Computed values

1. hexagonal CdHgRb2Sb2 (P-6m2): HSE06 theoretical electronic band gap Eg with SOC included 0.30 eV
2. tetragonal IrYSi3 (I4mm): r2SCAN theoretical electronic band gap Eg with SOC included 0.00 eV
3. tetragonal Zn3Au4Ni (P4/mmm): r2SCAN theoretical electronic band gap Eg with SOC included 0.00 eV
4. tetragonal Sn2MoNb4Si (I4/mcm): r2SCAN theoretical electronic band gap Eg with SOC included 0.00 eV